{"compound": "Si dangling bond backed by two Si and one Ge near the SiO2/Si0.5Ge0.5(001) interface, with the Si0.5Ge0.5 strained to Si", "system": "0.8 Å into the Si0.5Ge0.5 from interface 2, total charge 0, reaction: Si-H + HF → Si-F + H2", "method": "RPBE", "remark": "one path at one site in one model; not checked against measurements", "reverse reaction barrier [eV]": 1.56}